First-principles data

At the LAK level, phosphorus substituting for nitrogen (PN) (next to 2 Nb and 4 Ti) in tetragonal Ti2Nb2CN3 (I4/mmm, tetragonal) (on 1 of 12 sublattice sites) (remark: doubtful: it includes the strain energy of another functional's geometry) shows a substitutional energy of 2.88 eV.